Simulation summary

crystal, space group, functional, result
FeNbSi, Pnma, DFT-r2SCAN, calculated density 7.06 g cm⁻³; E_hull (compound itself excluded from the hull) -54 meV/atom; E_coh 5.82 eV atom⁻¹; Fermi-level density of states 0.59 per eV per atom
Cr₄SiSe₈, F-43m, DFT-r2SCAN, calculated density 5.10 g cm⁻³; E_coh 3.71 eV atom⁻¹